## CaP₂Pt₇Sb₂ (I4/mmm, No. 139), neutral Sb_Pt center (6-fold site), relative to the pure elements, supercell of 24 atoms
hybrid DFT (HSE06) results
remark: doubtful: it includes the strain energy of another functional's geometry
defect formation energy: 2.18 eV

## S₁₀Ti₂Zr₃ (C2/m, No. 12), ultrathin sheet, 2-layer
rVV10 results
mean distance to the nearest neighbour: 2.500 Å
height between the outermost atoms: 8.838 Å
mean spacing of the layers: 5.806 Å

## Co₄Cu₅Ni₄Ru (Pm, No. 6)
DFT (r2SCAN) results
remark: doubtful
energy of formation: 0.10 eV per atom

## Zr2Si (I4/mcm), Sn substituting for Si, 1 in 8
r2SCAN+SOC results
substitution energy: 1.22 eV

## CsKMg2As2 (P4mm)
PET-MAD-S 1.6 (machine-learned potential) results
shear modulus (Hill average): 15.76 GPa
Young's modulus (Hill average): 37.49 GPa
elastic constant C11: 62.25 GPa
elastic constant C12: 3.97 GPa
elastic constant C13: 11.46 GPa
elastic constant C33: 20.97 GPa

## Hf2Sn2S5Se3 (Pm), Sb substituting for S (site 2 of 5), 1 in 10
DSH results
remark: doubtful: a missing or small moment may come from starting with too little spin, or none
calculated gap between filled and empty levels: 0.000 eV
net spin moment of the cell: 0.000 μB
largest spin moment on one atom: 0.000 μB

## Tl2SnF2Br4 (C2/m)
rev-vdW-DF2 results
calculated band gap: 1.89 eV

## AgAl3 (Pmmn), (010) surface, 8.0 Å film
r2SCAN+rVV10 results
remark: doubtful: it includes the strain energy of another functional's geometry
surface energy: 1.28 J/m²